Within BEEF-vdW, Co$_2$AlGe$_2$ (space group P$\bar{3}$m1, trigonal) is found to have a near-Fermi-level density of states (DOS, window half-width ≈ 0.4 eV) of 0.426 states/eV per atom.
H$_\text{i}^{0}$ in La$_2$Ir$_4$ZnGe$_3$ (space group P$\bar{4}$m2, tetragonal) (30-site supercell) was studied in vdW-DF-C09, where its near-Fermi-level density of states (DOS, window half-width ≈ 0.4 eV) equals 0.524 states/eV per atom.
Within HSE06, V$_\text{Zn}^{0}$ (site 2 of 4) in Mg$_3$AgZn$_8$ (space group P3m1, trigonal) (36-site supercell) is found to have a near-Fermi-level density of states (DOS, window half-width ≈ 0.4 eV) of 0.202 states/eV per atom.
Within rev-vdW-DF2, Ag$_\text{Ru}$ in Ta$_6$VRu (space group I4/mmm, tetragonal) (1 out of 4) is found to have a near-Fermi-level density of states (DOS, window half-width ≈ 0.4 eV) of 0.973 states/eV per atom.